DFT results

HSE06 run on BaSr2Au6, film, in (10-10) orientation,, thickness ≈ 7 Å, indexed as {11-20} in the underlying hexagonal cell finished: theoretical band gap = 0.00 eV
optB88-vdW run on YAlN2 (Pna21) finished: theoretical smallest direct gap = 2.496 eV
r2SCAN run on perovskite YGaO3, selenium atom occupying an oxygen lattice site (4-fold site), 1/24 substitution finished: substitution energy = 6.15 eV
HSE06 run on FeAlGe (001) (P4/nmm), 16.4 Å thick layer finished: work function = 3.87 eV
r2SCAN run on Mo3Ru2Ni (P-6m2) finished: lattice constant a = 2.734 Å, lattice constant c = 13.07 Å, density = 10.77 g/cm³, mean distance to the nearest neighbour = 2.671 Å, shortest distance between two atoms = 2.622 Å
r²SCAN0 run on InGaPAs (P2221) finished: volume = 23.7 Å³/atom
HSE06 run on La2Pt4InSi3 (P-4m2), neutral silicon vacancy (4-fold site), 30-atom cell, μ_i = μ_i(pure element) (remark: doubtful: it includes the strain energy of another functional's geometry) finished: formation energy = 1.58 eV
r2SCAN run on Ba2IrZn6 (P-3m1) finished: volume = 22.9 Å³/atom
PBEsol run on Zr2Ti6Si7Ge (Cm), neutral Zr-on-Ti antisite (site 3 of 5), 32-atom cell, from the pure elements finished: formation energy = -0.27 eV
SevenNet-0 (machine-learned potential) run on LaY2Ni4Zn2 (C2/m) finished: volume = 18.4 Å³/atom
HSE06 run on ordered Hf3Te0.25S0.75 (P1) finished: theoretical band gap = 0.00 eV
r2SCAN run on Mo5Ge3C (P63/mcm), rhenium atom occupying a molybdenum lattice site (8-fold site), 1/20 substitution finished: density of states within about 0.4 eV of the Fermi level = 0.681 states/eV per atom